We ran PBEsol on a neutral Te vacancy in Mg2Cd2S3Te (Cmmm) (32-atom cell, from the pure elements) and found that its ΔE$_f$ is 1.09 eV.
When a neutral N-on-S antisite in Li9NS3 (Pm-3m) (52-atom cell) is calculated with PBEsol, the net magnetic moment of the simulation cell (spin only) is 0.965 μ_B and the maximum local spin moment is 0.300 μ_B.
We ran HSE06 on a (11$\bar{2}$0)-oriented hexagonal Hf$_4$AuZnN$_2$ surface (P$\bar{6}$m2, hexagonal) (4.8 Å film) and found that its calculated E$_{gap}$ is 0.00 eV.
When a (100)-oriented tetragonal TaMo surface (P4/nmm, tetragonal) (4.8 Å film) is calculated with HSE06, the vacuum work function is 3.71 eV.